Calculations on Sn4Pb3GeSe2Te6 [Pm] with PBE0 (remark: doubtful) yield a theoretical band-gap energy of 1.03 eV.
Calculations on the (110) face of Ag4CuZn5 intermetallic [P4/mmm] (6.3 Å film) with r²SCAN+SOC yield a density of electronic states g(E) within roughly 0.2 eV on either side of the Fermi level of 0.327 states/eV per atom.
Calculations on a (001) film of ScTiIr intermetallic (about 8 Å thick (on the ordered crystal's own axes)) with DFT-HSE06 yield a density of electronic states g(E) within roughly 0.2 eV on either side of the Fermi level of 0.636 states/eV per atom.
With DFT-HSE06, we obtain for the (110) face of TaPd2Cu intermetallic [P4/mmm] (8.0 Å film) a vacuum work function of 4.41 eV.
Calculations on Ag2In3 intermetallic [P4/mbm] with DFT (LDA) (remark: doubtful: it includes the strain energy of another functional's geometry) yield an E_form of 0.05 eV/atom.
Calculations on the (101) face of Co2TlSe2 (cobalt thallium selenide) [I4/mmm] (10.9 Å film) with DFT (LDA) yield a density of electronic states g(E) within roughly 0.2 eV on either side of the Fermi level of 0.877 states/eV per atom and a maximum site-projected spin moment of 0.002 Bohr magnetons.
With DFT-r2SCAN, we obtain for ZrW2 [P63/mmc] an E_form of -0.11 eV/atom.
Calculations on potassium incorporated on the strontium sublattice (12-fold site) in Sr6ZnIn intermetallic [C2/m] (1 in 24) with DFT-HSE06 yield a substitution energy E_sub of 0.39 eV.
With DFT-PBEsol, we obtain for filled β-Mn-type Mo3Pd2N(001) (10.2 Å film) a density of electronic states g(E) within roughly 0.2 eV on either side of the Fermi level of 0.683 states/eV per atom.
Calculations on the (010) face of Ca6PdAu5 intermetallic [Cmmm] (15.1 Å film) with DFT-HSE06 yield a density of electronic states g(E) within roughly 0.2 eV on either side of the Fermi level of 0.496 states/eV per atom.
Calculations on antimony incorporated on the tin sublattice in A15 niobium-tin [Pm-3n] (1 in 8) with DFT-r2SCAN yield a density of electronic states g(E) within roughly 0.4 eV on either side of the Fermi level of 1.065 states/eV per atom.
Calculations on the (110) surface of Ta3W5 [P4/mmm] (11.3 Å film) with DFT-PBEsol yield a density of electronic states g(E) within roughly 0.2 eV on either side of the Fermi level of 0.681 states/eV per atom.